compound; space group; theory; result
Bi2YCs3; Ibam; r2SCAN+rVV10; "calculated least direct gap 0.78 eV; calculated band gap with spin-orbit coupling 0.56 eV"
TaLaSr2O6; P21/c; DFT-HSE06; calculated band gap 5.3 eV
GaIr2Y3; P4/mmm; DFT-r2SCAN; "reflectance (450 nm) 43 %; reflectance (550 nm) 47 %; reflectance (633 nm) 59 %; reflectance (650 nm) 61 %"
Sc2CaSe4; P2/m; r2SCAN+rVV10; mean electron mass 0.52 m_e
Pt2ScSi2; P4/nmm; DFT-r2SCAN; states at the Fermi level 0.51 per eV per atom
Pd2FrSb; Pmmn; r2SCAN+rVV10; calculated band gap with spin-orbit coupling 0.00 eV
SrMg2Zn2Si2; R-3m; DFT-r2SCAN; "mean Bader charge (Sr) 1.34 e; mean Bader charge (Mg) 1.53 e; mean Bader charge (Zn) -0.48 e; mean Bader charge (Si) -1.72 e"
TlPd2Li; I4/mmm; DFT-r2SCAN; "colour CIELAB (L*) 82; colour CIELAB (a*) 0.00; colour CIELAB (b*) 10; colour CIELAB (C*) 10"